DFT results

Compound	Symmetry	Theory	Result
V5Cr4Al	P4/mmm	r2SCAN	V-3d N(EF) per eV per V atom 1.00; Cr-3d N(EF) per eV per Cr atom 0.53; Al-3p N(EF) per eV per Al atom 0.14
Sc6RhAl3	P21/m	r2SCAN	mean Bader atomic volume of scandium 13.1 Å3; mean Bader atomic volume of rhodium 31.6 Å3; mean Bader atomic volume of aluminum 29.2 Å3